Simulation summary

Formula	Symmetry	System	Theory	Remark	Lowest principal value of the elastic dipole (positive if it expands the crystal) (charge 0) [eV]	Middle principal value of the elastic dipole (positive if it expands the crystal) (charge 0) [eV]	Highest principal value of the elastic dipole (positive if it expands the crystal) (charge 0) [eV]
4H-SiC	P63mc	substitutional B impurity at the Si site next to a vacancy on the Si sublattice (B_Si–V_Si), in the lowest form on its migration path	DD-r²SCAN	a rival form or path lies close; the supercell may bias an open shell's anisotropy; not checked against measurements	-36.8	-15.1	-6.9